Simulation summary

La3Pt2NiIn3 in P-62m, No. 189 was studied in DFT (r2SCAN), where its computed band gap equals 0.00 eV.
Se substituting for S in PdS in P42/mmc (12.5% Se) was studied in ωB97X, where its computed widest gap near the Fermi level equals 5.004 eV and its computed gap between filled and empty levels equals 5.004 eV. Experiment gives PdS (P42/m) a band gap of 1.6 eV (approximate, n-type).
Within optPBE-vdW, the neutral hydrogen interstitial (H(i)) in FeCo2PtN in P4/mmm, No. 123 (relative to the pure elements, supercell of 30 atoms) (remark: doubtful: it includes the strain energy of another functional's geometry) is found to have a formation energy of 0.44 eV.
MgCdHg2Te4 in P4mm was studied in DFT (r2SCAN), where its density of states within about 0.4 eV of the Fermi level equals 0.429 states/eV per atom.
The (110) face of Zr2TiNb2N5 in I4mm, No. 107 (8.8 Å thick film) was studied in HSE12s, where its density of states within about 0.2 eV of the Fermi level equals 0.254 states/eV per atom.
HfTiZrS3Se3 in R3, No. 146 was studied in PET-OMat-S+D3(BJ) (machine-learned potential), where its volume equals 21.9 Å³ per atom.
The (11-20) face of CaYPt4Sn2 in P-6m2, No. 187 (6.8 Å thick film) was studied in DFT (r2SCAN), where its mean distance to the nearest neighbour equals 2.740 Å, its distance between the film's outermost nuclei equals 4.866 Å and its shortest distance between two atoms equals 2.647 Å.
Sn substituting for Pb in La2Pd2Pb in P4/mbm (1 in 6) was studied in hybrid DFT (HSE06), where its density of states within about 0.4 eV of the Fermi level equals 0.472 states/eV per atom.
HfTaSeS3 in Pm, No. 6 was studied in hybrid DFT (HSE06), where its density of states within about 0.4 eV of the Fermi level equals 0.296 states/eV per atom.
NaCuTiF6 in P312 was studied in MS1, where its formation energy equals -2.74 eV per atom.
Within PET-OMat-S (machine-learned potential), nickel replacing palladium (NiPd) (site 2 of 3) in Ba2Pd4SnSb3 in C222, No. 21 (1 of 12 replaced) is found to have a substitution energy of 0.72 eV.
Gold replacing tantalum (AuTa) (6-fold site) in Ta4AlC3 MAX phase (3.12% Au doping) was studied in hybrid DFT (HSE06), where its density of states within about 0.4 eV of the Fermi level equals 0.229 states/eV per atom.